Relaxed structures from a DFT study of N on O's site next to N on O's site in ZrO2 (P21/c); on the O site with 3 Zr at a mean 2.09 Å and the O site with 3 Zr at a mean 2.09 Å

They can include metastable forms, forms that only their symmetry keeps from distorting, and reference structures, such as a clean host or a free molecule. Many lattices were held, and may come from another functional. Learned potentials proposed many of the starting structures, and made any amorphous part.

A supercell with the defect (2 N, 94 O and 48 Zr atoms, charge +2, net moment 2 μB), relaxed in HSE06:
144
Lattice="-4.2917 -10.4497 -5.2508 4.2917 -10.4497 5.2508 -11.1685 5.2249 5.2802" pbc="T T T"
Zr -3.396 -10.226 -3.738
O -4.983 -9.13 -2.742
O -4.674 -11.819 -2.527
O -4.5 -6.571 -2.49
O -7.74 -9.642 -1.945
O -2.582 -14.78 -1.828
O -2.652 -9.561 -1.845
O -2.573 -4.203 -1.838
Zr -6.088 -5.467 -1.521
Zr -6.008 -10.59 -1.417
Zr -3.797 -13.306 -1.068
Zr -8.963 -8.081 -1.099
Zr -3.797 -8.036 -1.091
O -7.219 -12.152 -0.875
O -2.1 -17.373 -0.772
O -2.133 -12.149 -0.774
O -7.26 -6.974 -0.793
O -12.414 -6.931 -0.766
O -2.115 -6.913 -0.776
O -0.208 -19.614 -0.116
O -5.377 -14.397 -0.114
O -0.221 -14.392 -0.114
O -10.531 -9.188 -0.107
O -5.368 -9.172 -0.094
O -0.233 -9.178 -0.12
O -10.555 -3.963 -0.098
O -5.373 -3.961 -0.114
O -0.226 -3.965 -0.125
O -4.915 -11.701 0.147
O -10.073 -6.521 0.138
O -4.943 -6.497 0.143
O -8.168 -8.791 0.739
O -3.047 -13.967 0.794
O -3.041 -8.733 0.794
O -13.353 -3.523 0.825
O -8.215 -3.539 0.791
O -3.005 -3.505 0.786
N -2.509 -0.843 0.854
Zr -1.357 -18.057 1.107
Zr -6.484 -12.838 1.104
Zr -1.34 -12.839 1.108
Zr -11.65 -7.624 1.13
Zr -6.506 -7.607 1.126
Zr -1.33 -7.627 1.112
Zr -1.183 -2.615 1.135
Zr -11.644 -2.389 1.135
Zr -6.542 -2.4 1.124
Zr -4.257 -15.457 1.541
Zr 0.91 -15.437 1.528
Zr -9.396 -10.233 1.537
Zr 0.907 -10.236 1.546
Zr 0.979 -5.072 1.538
Zr -9.415 -5.014 1.543
Zr -4.394 0.285 1.469
Zr -4.235 -10.22 1.56
Zr -4.238 -5.017 1.552
O -2.541 -16.57 1.847
O -7.688 -11.356 1.839
O -2.542 -11.353 1.852
O -12.896 -6.157 1.873
O -7.719 -6.161 1.871
O -2.531 -6.13 1.854
O -7.701 -0.906 1.865
O -5.82 -14.323 2.511
O -0.669 -14.345 2.519
O -10.962 -9.115 2.524
O -5.813 -9.092 2.52
O -0.647 -9.133 2.511
O -0.596 -3.956 2.54
O -10.979 -3.891 2.532
O -5.802 -3.873 2.512
O -5.842 1.368 2.522
O -5.342 -1.317 2.743
O -5.36 -17.014 2.764
O -10.491 -11.801 2.771
O -5.365 -11.784 2.763
O -0.218 -11.814 2.779
O -10.541 -6.566 2.773
O -0.198 -6.588 2.753
O -5.363 -6.548 2.767
O -10.522 -1.347 2.773
O -8.631 -14.761 3.426
O -3.491 -14.787 3.427
O -8.611 -9.512 3.399
O -3.488 -9.542 3.435
O 1.734 -9.469 3.368
O -8.621 -4.305 3.402
O -3.459 -4.316 3.411
O -8.629 0.892 3.436
Zr -6.923 -10.661 3.737
Zr -1.806 -10.683 3.733
Zr -1.772 -5.468 3.748
Zr -6.93 -5.436 3.748
Zr -12.075 -0.232 3.741
Zr -6.918 -15.89 3.75
Zr -12.045 -10.674 3.774
Zr -12.091 -5.447 3.758
Zr -6.935 -0.234 3.756
Zr -4.66 -2.818 4.142
Zr -9.799 -13.26 4.185
Zr -4.697 -13.287 4.16
Zr 0.382 -13.32 4.166
Zr -9.827 -8.055 4.177
Zr -4.697 -8.05 4.172
Zr 0.494 -8.048 4.15
Zr -9.834 -2.855 4.173
Zr -9.797 2.398 4.151
O -3.007 -12.175 4.467
O -8.127 -12.136 4.506
O -8.162 -6.875 4.544
O -2.992 -6.925 4.482
O -8.135 -1.709 4.5
N 1.877 -11.669 4.906
O -6.252 -9.176 5.148
O -1.125 -9.166 5.132
O -6.226 -3.952 5.139
O -10.938 -11.706 5.415
O -5.794 -11.722 5.398
O -0.741 -11.714 5.385
O -10.958 -6.493 5.414
O -5.801 -6.493 5.393
O -0.652 -6.486 5.38
O -10.934 -1.279 5.404
O -5.785 -1.28 5.38
O -10.987 3.907 5.351
O -9.04 -8.773 6.033
O -9.024 -3.587 6.031
O -3.895 -3.491 6.027
O -3.922 -8.729 6.063
O 1.187 -8.687 6.051
O -9.074 1.699 6.059
Zr -7.359 -7.619 6.383
Zr -2.226 -7.586 6.361
Zr -7.337 -2.411 6.353
Zr -5.112 -10.226 6.79
Zr -5.081 -4.995 6.772
O -8.574 -11.356 7.146
O -3.395 -6.102 7.101
O -8.532 -0.943 7.134
O -8.627 -6.257 7.292
O -6.665 -9.101 7.783
O -6.67 -3.893 7.772
O -6.196 -6.547 8.002
Zr -7.699 -5.353 8.957

A supercell with the defect (2 N, 94 O and 48 Zr atoms, charge +2), relaxed in HSE06:
144
Lattice="-4.2917 -10.4497 -5.2508 4.2917 -10.4497 5.2508 -11.1685 5.2249 5.2802" pbc="T T T"
Zr -3.374 -10.21 -3.713
O -4.952 -9.107 -2.75
O -4.481 -11.802 -2.485
O -4.489 -6.567 -2.498
O -2.591 -4.195 -1.853
O -2.638 -14.836 -1.786
O -7.781 -9.586 -1.82
O -2.621 -9.547 -1.844
Zr -6.06 -10.664 -1.513
Zr -6.082 -5.473 -1.53
Zr -3.811 -13.294 -1.064
Zr -8.971 -8.073 -1.085
Zr -3.809 -8.045 -1.086
O -2.065 -17.544 -0.869
O -7.241 -12.166 -0.789
O -2.103 -12.184 -0.802
O -7.252 -6.969 -0.798
O -12.426 -6.947 -0.764
O -2.105 -6.913 -0.771
O -0.164 -19.621 -0.113
O -5.38 -14.439 -0.096
O -0.23 -14.4 -0.123
O -10.544 -9.182 -0.094
O -5.361 -9.181 -0.113
O -0.23 -9.198 -0.135
O -10.551 -3.954 -0.097
O -5.394 -3.968 -0.117
O -0.258 -3.944 -0.103
O -4.918 -11.725 0.135
O -10.084 -6.498 0.135
O -4.925 -6.49 0.127
O -3.01 -3.427 0.707
O -3.075 -13.944 0.828
O -8.199 -8.74 0.804
O -3.016 -8.729 0.801
O -13.344 -3.489 0.838
O -8.218 -3.513 0.804
Zr -1.327 -18.072 1.109
Zr -1.368 -12.864 1.088
Zr -6.482 -12.833 1.115
Zr -11.641 -7.628 1.121
Zr -6.492 -7.613 1.112
Zr -1.318 -7.613 1.11
Zr -11.638 -2.382 1.143
Zr -6.532 -2.387 1.127
Zr -1.284 -2.455 1.221
Zr 0.879 -10.325 1.403
Zr 0.908 -15.433 1.525
Zr -9.393 -10.234 1.542
Zr -4.235 -10.223 1.532
Zr -9.406 -5.01 1.542
Zr -4.233 -4.993 1.523
Zr 0.928 -5.035 1.543
Zr -4.259 0.196 1.542
Zr -4.263 -15.467 1.554
O -2.522 -16.56 1.801
O -2.519 -11.319 1.823
O -12.861 -6.125 1.845
O -7.69 -6.123 1.846
O -2.521 -6.099 1.825
O -2.515 -0.915 1.806
O -7.686 -11.357 1.856
O -7.703 -0.9 1.864
O -0.692 -14.355 2.511
O -5.823 -14.327 2.528
O -10.973 -9.126 2.533
O -5.799 -9.095 2.52
O -0.451 -9.13 2.535
O -10.966 -3.885 2.53
O -5.802 -3.876 2.503
O -0.647 -3.879 2.54
O -5.82 1.329 2.535
O -0.234 -11.836 2.691
O -5.338 -6.547 2.746
O -5.361 -17.025 2.76
O -10.502 -11.796 2.767
O -5.347 -11.782 2.763
O -10.523 -6.58 2.751
O -0.228 -6.577 2.774
O -10.526 -1.344 2.789
O -5.358 -1.338 2.761
O -8.657 -14.787 3.445
O -3.497 -14.802 3.431
O -8.621 -9.548 3.426
O -3.449 -9.527 3.422
O -3.454 -4.291 3.378
O -8.643 -4.328 3.453
O -8.64 0.873 3.455
Zr -6.905 -10.658 3.738
Zr -1.78 -10.678 3.735
Zr -12.089 -5.451 3.718
Zr -1.788 -5.457 3.744
Zr -6.92 -5.436 3.733
Zr -6.928 -15.895 3.754
Zr -12.072 -10.686 3.754
Zr -12.093 -0.2 3.756
Zr -6.919 -0.229 3.754
Zr 0.34 -13.307 4.142
N 1.496 -10.219 4.113
Zr -4.691 -13.288 4.162
Zr -9.782 -13.238 4.182
Zr -9.82 -8.076 4.153
Zr -4.679 -8.047 4.161
Zr 0.417 -8.04 4.249
Zr -9.835 -2.831 4.179
Zr -4.67 -2.821 4.153
Zr -9.808 2.348 4.178
N 1.743 -11.412 4.334
O -2.975 -12.173 4.451
O -8.106 -12.143 4.499
O -8.132 -6.917 4.491
O -2.974 -6.926 4.484
O -8.125 -1.738 4.491
O -6.249 -9.165 5.146
O -6.232 -3.947 5.133
O -1.15 -9.179 5.166
O -10.954 -11.702 5.399
O -5.783 -11.712 5.399
O -0.699 -11.731 5.385
O -10.944 -6.501 5.357
O -5.787 -6.485 5.372
O -0.615 -6.544 5.376
O -10.934 -1.273 5.418
O -5.785 -1.271 5.384
O -11.057 3.913 5.373
O -3.892 -3.513 6.035
O -9.065 -8.72 6.052
O -3.93 -8.727 6.071
O 1.207 -8.69 6.113
O -9.087 1.715 6.091
O -9.087 -3.53 6.157
Zr -7.351 -7.61 6.358
Zr -2.218 -7.641 6.386
Zr -7.35 -2.394 6.366
Zr -5.118 -10.229 6.796
Zr -5.063 -4.999 6.756
O -8.567 -11.328 7.132
O -3.38 -6.107 7.096
O -8.534 -0.885 7.101
O -8.53 -6.077 7.158
O -6.678 -9.109 7.783
O -6.659 -3.871 7.758
O -6.145 -6.602 7.992
Zr -7.528 -5.393 8.984
